Computed values

DFT-r2SCAN run on spinel ZnCo2S4, at 300 K finished: frequency at 50% cumulative lattice thermal conductivity = 70 cm⁻¹, frequency at 90% cumulative lattice thermal conductivity = 179 cm⁻¹